- hydroxylated alpha-phase Al2O3 (0001) with 15.3 × 10¹⁴ bridging OH groups per cm², N atom (in C12H29N3Ta; bonded to 2 C and Ta; one of 2 alike) of the adsorbed product of the step O-H* + Ta(NtBu)(NEt2)3 → O-Ta(NtBu)(NEt2)2* + HNEt2, surface concentration Γ = 0.73 nm⁻²: HSE06 ΔSCF on r²SCAN+rVV10 geometries (remark: not checked against measurements; the product may have lower forms) ΔBE(N 1s) relative to N coordinated to 2 C and one Ta in gaseous Ta(NtBu)(NEt2)3 -1.43 eV
- α-cristobalite SiO2 (101) with silanol number αOH = 4.9 nm⁻² (single silanols), N atom (in C8H20HfN2; bonded to 2 C and Hf; one of 2 alike) of the adsorbed product of the step O-Hf(NEt2)3* + H → O-Hf(NEt2)2* + HNEt2 (earlier: Hf(NEt2)4 binds at O-H and loses NEt2 as HNEt2), surface concentration Γ = 0.61 nm⁻²: r²SCAN ΔSCF on r²SCAN+rVV10 geometries (remark: not checked against measurements; the product may have lower forms) core-level N 1s binding-energy shift relative to N bonded to 2 C and Hf in gaseous Hf(NEt2)4 0.01 eV, initial-state part of the N 1s shift (relative to N bonded to 2 C and Hf in gaseous Hf(NEt2)4) 0.51 eV, final-state (screening) part of the N 1s shift (relative to N bonded to 2 C and Hf in gaseous Hf(NEt2)4) -0.50 eV
- bare Cu(111), N atom (bonded to 2 C and Zr; N-C 1.45 Å, N-Zr 2.06 Å) of intact adsorbed Zr(NEtMe)4, coverage 0.67 per nm²: RPBE ΔSCF on r²SCAN+rVV10 geometries (remark: not checked against measurements) core-level N 1s binding-energy shift (relative to N bonded to 2 C and Zr in gaseous Zr(NEtMe)4, after adding the adsorbate-free surface's work function) -0.09 eV
- monoclinic hafnium(IV) oxide (P2_1/c, no. 14), Ti_Hf–N_i complex, charge +1, atom: N with 2 O at 1.44 to 1.48 Å, 1 Ti at 2.01 Å and 2 Hf at 2.64 to 2.94 Å, part of the defect: r²SCAN ΔSCF (remark: such values missed their lab check) N 1s BE shift referenced to the nitrogen-on-oxygen defect with charge -1 5.68 eV, N 1s initial-state CLS vs. N_O (q = -1) 5.33 eV, final-state component of the N 1s CLS (vs. N_O with q = -1) 0.35 eV
- aluminium nitride (AlN), Mg_Al–Sc_Al complex, charge -1, atom: N with 2 Al at 1.83 Å, 1 Sc at 2.00 Å and 1 Mg at 2.04 Å, 2.0 Å from the defect: r²SCAN ΔSCF (remark: such values missed their lab check) ΔEB(N 1s) relative to the perfect crystal -1.44 eV, initial-state component of the nitrogen 1s XPS chemical shift, referenced to the defect-free host -1.24 eV, final-state term of the N 1s CLS (referenced to the defect-free bulk) -0.20 eV
- NH2- and NH-covered beta-phase Si3N4(0001) (6.0 and 6.0 per nm², respectively), N atom (in a molecule with no bond to the surface; bonded to 2 C and W; one of 2 alike) of intact adsorbed W(NtBu)2(NMe2)2, surface concentration Γ = 0.67 nm⁻²: PBEsol ΔSCF on r²SCAN+rVV10 geometries (remark: not checked against measurements) shift in N 1s binding energy relative to N bonded to 2 C and W in gaseous BTBMW -0.76 eV
- Si3N4 on polar Al0.25Ga0.75N surfaces, N atom (bonded to 1 N at 1.52 Å, 2 Si at 1.90 to 1.92 Å and 1 Ga at 2.13 Å; 0.0 Å from the defect's centre; 1.4 Å into the amorphous Si3N4 from the interface at the metal face (0001) of Al0.25Ga0.75N) at an N dangling bond (backed by two Si and one Ga) (charge +1; 1.4 Å into the amorphous Si3N4 from the interface at the metal face (0001) of Al0.25Ga0.75N) in a stack: r²SCAN ΔSCF on HSE06 geometries (remark: atoms' shifts narrowly missed their lab check; one small model of the interface; includes this model's interface dipole) N 1s XPS peak shift towards higher binding energy from the mean peak position inside defect-free Al0.25Ga0.75N 2.67 eV
- bare (111)-oriented iridium surface, N atom (bonded to 2 C and Hf, and to Ir of the surface; one of 2 alike) of intact adsorbed HfCp(NMe2)3, surface concentration Γ = 0.98 nm⁻²: r²SCAN ΔSCF on r²SCAN+rVV10 geometries (remark: not checked against measurements; partly dissociated, with a bond stretched by over 18%) core-level N 1s binding-energy shift (relative to N bonded to 2 C and Hf in gaseous HfCp(NMe2)3, a mean over 3 such atoms, after adding the adsorbate-free surface's work function) 0.88 eV, initial-state part of the N 1s shift (relative to N bonded to 2 C and Hf in gaseous HfCp(NMe2)3, a mean over 3 such atoms, after adding the adsorbate-free surface's work function) 3.21 eV, final-state (screening) part of the N 1s shift (relative to N bonded to 2 C and Hf in gaseous HfCp(NMe2)3, a mean over 3 such atoms, after adding the adsorbate-free surface's work function) -2.33 eV
- zinc-blende InP (F-43m), N on P's site next to interstitial H, charge +1, atom: N with 1 H at 1.03 Å and 3 In at 2.25 Å, part of the defect: r²SCAN ΔSCF (remark: such values missed their lab check; one k-point can split like atoms by about 0.3 eV) N 1s BE shift referenced to the nitrogen-on-phosphorus defect with charge 0 0.93 eV, N 1s initial-state CLS vs. N_P (q = 0) 0.31 eV, final-state component of the N 1s CLS (vs. N_P with q = 0) 0.62 eV
- Si3N4 on the polar faces of GaN, N atom (bonded to 2 Si at 1.72 to 1.77 Å and 1 Ga at 1.97 Å; 0.0 Å from the defect's centre; 1.3 Å into the amorphous Si3N4 from the interface at the Ga face (0001) of GaN) at an N dangling bond (backed by two Si and one Ga) (charge -1; 1.3 Å into the amorphous Si3N4 from the interface at the Ga face (0001) of GaN) in a stack: PBEsol ΔSCF on HSE06 geometries (remark: atoms' shifts narrowly missed their lab check; one small model of the interface; includes this model's interface dipole) N 1s XPS peak shift towards higher binding energy from the mean peak position inside defect-free GaN -0.68 eV, initial-state N 1s CLS vs. the mean line of the defect-free GaN interior -1.12 eV, screening contribution to the N 1s core-level shift, referenced to the average inside the GaN without the defect 0.44 eV
- Si(100)(2×1) with 0.5 ML OH and 0.5 ML H paired on each dimer, with OH confined to one side of the row, N atom (in a molecule with no bond to the surface; bonded to 3 H; accepting an H bond from O, donating an H bond to O) of intact adsorbed NH3, surface concentration Γ = 0.85 nm⁻²: HSE06 ΔSCF on r²SCAN+rVV10 geometries (remark: not checked against measurements; the surface is metastable, as it has a lower form) N 1s binding energy shift relative to N bonded to 3 H in gas-phase NH3 -1.32 eV
- cubic boron nitride, C_B–H_i complex, charge -2, atom: N with 1 C at 1.47 Å and 3 B at 1.51 to 1.62 Å, 1.5 Å from the defect: HSE06 ΔSCF on r²SCAN geometries (remark: such values missed their lab check) ΔEB(N 1s) relative to the perfect crystal -0.69 eV